DFT results

MnP-type NiSi (Pnma), (100) surface, 7.6 Å film / PBEsol / specific surface energy: 2.4 J m-2
Pt₃S₂Se₄ (C2/m, #12) / PBEsol / lattice parameter a: 6.405 angstrom / b-axis length: 11.08 angstrom / c lattice constant: 4.848 angstrom / mass per unit volume: 9.315 g/cc / mean nearest-neighbour distance: 2.448 angstrom / angle between the a and c axes of the conventional cell: 90.13 deg
Al3GaSb4 (P-43m) / PBE / E_f: -0.2 eV per atom
RuAl (P4/mmm), under +3% of biaxial strain in the (001) plane / PBE / density of states within about 0.4 eV of the Fermi energy: 0.784 states/eV per atom